Computed values

crystal  symmetry  system  functional  remark  result
the gas-phase reaction OCHCHCO → OCCHCO + H  -  -  a collision-limit estimate on ωB97M(2)//PBE0-D3(BJ) with Lindemann falloff  not checked against measurements  log10 of an upper bound on the rate constant in s⁻¹ (300 °C, in 100 Pa of N2) -17.2
[Ru(H<sub>2</sub>O)<sub>6</sub>]³⁺ + C<sub>2</sub>H<sub>3</sub>N<sub>3</sub> ⇌ [Ru(C<sub>2</sub>H<sub>3</sub>N<sub>3</sub>)(H<sub>2</sub>O)<sub>5</sub>]³⁺ + H<sub>2</sub>O in water  -  ligand, in any protonation state: 1,2,4-triazole  ωB97M-V/C-PCM//B3LYP-D4 with no outer waters  the same calculation in ωB97M-V/SMD missed its lab check  log10 of the binding constant at 25 °C 13.9
gaseous Rh(N2)⁻  -  singlet, anion of: (dinitrogen)rhodium  r²SCAN-D4//ωB97X-D3(BJ)  -  electronic energy of the triplet relative to the singlet 0.35 eV
titanium(III) nitride (TiN)  Fm-3m, No. 225  Al randomly substituted for Ti, 6% of Ti sites, equivalent to 2.9 per 100 total lattice sites  PBEsol  -  density of states at the Fermi level 0.39 states/(eV atom)
interstitial H<sub>2</sub> in an amorphous In–Ga–Zn oxide with atomic ratio In:Ga:Zn = 10:1:1  -  E<sub>F</sub> at the conduction band minimum, H<sub>2</sub> gas reservoir, average for sites adjoining voids  HSE06  a learned potential made the glass; not checked against measurements  formation energy (charge 0, where H2 stays whole) 0.28 eV
HfZrO4  Pc  interstitial N, polar orthorhombic phase, Hf and Zr in alternate (001) planes, charge -1, at a 3-fold site of O, C1 symmetry  PBEsol at r²SCAN's lattice  -  bond length N-O (at the defect) 1.461 Å
polar orthorhombic (Pca21) Hf0.5Zr0.5O2 with In on 6.25% of the cation sites and Ta on 6.25% of the cation sites  -  stress-free, one quasi-random Hf14Zr14In2Ta2O64 cell  r2SCAN  not checked against measurements  Hill bulk modulus 203 GPa; Hill shear modulus 108 GPa
the reaction Ru(cymene)(chd)* → Ru(cyclo[CH2CHCHCHCHCH])(cymene)* + H* on Ru(0001)  -  chd: 1,3-cyclohexadiene, cymene: p-cymene  r²SCAN+rVV10//rev-vdW-DF2  this method puts whole depositions too far uphill  reaction energy (each species adsorbed separately) -2.85 eV
the aqueous cleavage of the Si-Cl bond of SiCl(OH)2-Cl by water  -  3 further explicit waters, in pure water, associative path  LC-ωPBE-D3(BJ)/SMD//B3LYP-D4  this method missed its lab check  Gibbs energy barrier at 25 °C (largest rise from the reactants or any minimum reached first) 40.3 kJ/mol; log10 of the Eyring rate per bond in s⁻¹ (25 °C, in pure water) 5.7
CH<sub>3</sub>NC(CH<sub>3</sub>)(O)NCH<sub>3</sub>* → CH<sub>3</sub>NC(CH<sub>3</sub>)(O)NCH<sub>2</sub>* + H* on Co(0001)  -  -  r²SCAN+rVV10//rev-vdW-DF2  the same calculation in rev-vdW-DF2 missed its lab check  activation barrier from the adsorbed reactant 0.04 eV
free-standing InSe monolayer with an Pd adatom  -  -  HSE06  such sites, shapes and spins missed their lab check  net spin moment (charge +1) 1 μB; distance from the Pd atom to its nearest neighbour, Se (charge +1) 2.35 Å; height of the Pd atom above the sheet's outer atomic plane (charge +1) 0.09 Å; Bader charge of the Pd atom (charge +1) -0.08 e; net spin moment (charge 0) 0.0 μB; distance from the Pd atom to its nearest neighbour, Se (charge 0) 2.54 Å
Si-substituted Al site in an a-Al<sub>2</sub>O<sub>3</sub> stack with TiN(001) electrodes on both sides and 5.2 more O per square nanometre  -  N = 8.6×10¹³ cm⁻², 2.2 Å from the electrode's outermost plane at interface 1, site with 1 N and 5 O bonds  r2SCAN  one site in one model; only its sign was checked against measurements  shift of the electron barrier (positive if the effective work function rises) -0.16 eV